First-principles data

bare Ru(0001), bis(cyclopentadienyl)ruthenium adsorbed on a full inhibitor layer of acetic acid (bound by AcOH → C2H3O2* + ½ H2; 7.6 per nm²), 1.57 nm² cell, gas at 10 Pa | transition-state theory on rev-vdW-DF2//r2SCAN+rVV10 (remark: not checked against measurements; with estimated vibrations) | log10 of the fractional coverage of physisorbed or chemisorbed intact molecules in equilibrium with the gas at 250 °C, not counting reactions: -10.2